Simulation summary

Formula; Space group; Functional; Result
Ni13ZnGe8; P3121; DFT (r2SCAN); "3d orbital population per Ni atom (occupied states) 8.9; mean energy of the filled nickel 3d states measured from the Fermi level -2.30 eV; 3d orbital population per Zn atom (occupied states) 9.9; mean energy of the filled zinc 3d states measured from the Fermi level -7.88 eV; 4s orbital population per Ge atom (occupied states) 1.5; mean energy of the filled germanium 4s states measured from the Fermi level -9.82 eV"
GdYH2I4; P-6m2; r²SCAN+rVV10; "B/G 1.63; speed of longitudinal sound waves 2.87 km/s; transverse elastic wave velocity vt 1.67 km/s; Debye sound velocity vD 1.85 km/s; Debye temperature (ΘD) 184 K; κ_min 0.39 W m⁻¹ K⁻¹"